[r²SCAN] TiNb2N3 (C2/m), C2/m order: formation energy = -1.42 eV atom⁻¹
[MACE-MPA-0 (machine-learned potential)] Hf2ZrNbO8 (C222, orthorhombic): formation energy = -3.37 eV atom⁻¹
[SCAN] HfSiO4 (R-3m) (remark: doubtful: it includes the strain energy of another functional's geometry): formation energy = -3.16 eV atom⁻¹; vs lab value: HfSiO4 (hafnon (zircon structure), I41/amd): formation enthalpy = -2050.6 kJ/mol (298 K, drop solution calorimetry)
[PET-MAD-S 1.6 (machine-learned potential)] Ge4C (I-4m2, tetragonal): formation energy = 0.41 eV atom⁻¹